PBEsol on HSE06 geometries gives interstitial H (charge -1; 2.5 Å into the amorphous SiO2 from the interface; nearest its centre are H at 0.0 Å, Si at 1.4 Å and O at 2.3 Å) in a stack of non-crystalline ZrO2 layer over a non-crystalline SiO2 underlayer (remark: atoms' shifts narrowly missed their lab check; one small model of the interface) a defect-induced Si 2p BE shift in the initial-state approximation (one atom, 1.4 Å from the defect center) of -0.90 eV, a defect-induced O 1s BE shift in the initial-state approximation (one atom, 2.3 Å from the defect center) of -0.25 eV, a defect-induced chemical shift of the oxygen 1s binding energy (initial state, one atom, 3rd highest value among 3 environments at 2.4 Å from the defect centre) of -0.99 eV, a defect-induced O 1s XPS binding energy shift in the initial-state approximation for an atom located 2.4 Å from the center of the defect, ranked 2nd of the 3 types there in descending order of value of -0.12 eV, an initial-state O 1s binding-energy shift caused by the defect (mean over 2 atoms 2.4 Å from the defect's centre, the highest in value of 3 sorts there) of -0.01 eV and a defect-induced Si 2p BE shift in the initial-state approximation (one atom, 2.6 Å from the defect center) of -0.11 eV.

PBEsol on HSE06 geometries gives interstitial H (charge -1; 4.1 Å into the amorphous SiO2 from the interface; nearest its centre are H at 0.0 Å, Si at 1.5 Å and O at 2.5 Å) in a stack of monoclinic HfO2(001) on amorphous SiO2 (remark: atoms' shifts narrowly missed their lab check; one small model of the interface) a defect-induced Si 2p BE shift in the initial-state approximation (one atom, 1.5 Å from the defect center) of -0.75 eV, a defect-induced O 1s XPS binding energy shift in the initial-state approximation, averaged over 3 atoms located 2.5 Å from the center of the defect of -0.43 eV, a defect-induced O 1s BE shift in the initial-state approximation (one atom, 2.6 Å from the defect center) of -0.01 eV, a defect-induced O 1s BE shift in the initial-state approximation (one atom, 2.9 Å from the defect center) of 0.00 eV, a defect-induced Si 2p BE shift in the initial-state approximation (one atom, 3.1 Å from the defect center) of -0.01 eV and a defect-induced O 1s BE shift in the initial-state approximation (one atom, 3.2 Å from the defect center) of 0.03 eV.